Calculated properties

Calculations on Ca₄CoO₅ (#166) with r2SCAN+U+rVV10 (remark: the magnetic order is undecided) yield a largest atomic moment of 2.65 μB and a lead of parallel spins over the best other order of 0.0 meV per magnetic atom.

With r2SCAN+U+rVV10, we obtain for Cl₈Fe₂Li₇O₂ (#166) a largest atomic moment of 3.69 μB, a magnetisation of 0.00 T, a size of the spin polarisation at Fermi level of 0.0 % and a lead of parallel spins over the best other order of -8 meV per magnetic atom.

With r2SCAN+U, we obtain for F₆FeW (#2) a largest atomic moment of 3.45 μB, a magnetisation of 0.21 T and a lead of parallel spins over the best other order of -25 meV per magnetic atom.

With r2SCAN, we obtain for IrMnRh (#123) a largest atomic moment of 3.53 μB, a magnetisation of 0.00 T, a size of the spin polarisation at Fermi level of 0.0 % and a lead of parallel spins over the best other order of -377 meV per magnetic atom.

Calculations on spinel iron chromite with PBE yield a largest atomic moment of 3.10 μB, a magnetisation of 0.32 T, a size of the spin polarisation at Fermi level of 100 % and a lead of parallel spins over the best other order of -125 meV per magnetic atom. As measured, it has a saturation moment per atom of 0.12 μB (spinel, 4.2 K, at 10 kOe).

Calculations on CoNi₄Th (#166) with r2SCAN yield a largest atomic moment of 1.69 μB, a magnetisation of 0.36 T, a size of the spin polarisation at Fermi level of 52 % and a lead of parallel spins over the best other order of 66 meV per magnetic atom.

Calculations on In₅Np₂Sn (#123) with r2SCAN yield a largest atomic moment of 3.83 μB, a magnetisation of 0.00 T, a size of the spin polarisation at Fermi level of 0.0 % and a lead of parallel spins over the best other order of -30 meV per magnetic atom.

Calculations on CrF₆W (#225) with r2SCAN yield a largest atomic moment of 2.28 μB, a magnetisation of 0.00 T and a lead of parallel spins over the best other order of -181 meV per magnetic atom.